ordered Mg0.5Zn0.5O (P3m1), -1.5% uniaxial strain along [1-100], other dimensions held by rigid-ion Morse (force field) → elastic strain energy 1.602 meV/atom, applied uniaxial stress (σ > 0 for tension) -2.906 GPa
Ga3PAs2 (P3m1), -0.75% biaxial strain in the (0001) plane by SevenNet-0 (machine-learned potential) → elastic strain energy 0.933 meV/atom, direction-averaged in-plane stress σip (positive for tension) -0.886 GPa